{"formula": "IrNiCu₄Ag", "sg": "Cm, monoclinic", "xc": "r²SCAN", "volume [Å³/atom]": 12.6}
{"formula": "SnGeSe₃", "sg": "P2₁/c, monoclinic", "xc": "r2SCAN+rVV10", "volume [Å³/atom]": 27.5}
{"formula": "ScTaNi₄Ga₂", "sg": "Amm2, orthorhombic", "xc": "GGA-PBEsol", "volume [Å³/atom]": 13.6}
{"formula": "V₆CrOs₃Ru₂", "sg": "Immm, orthorhombic", "xc": "r2SCAN+rVV10", "volume [Å³/atom]": 13.1}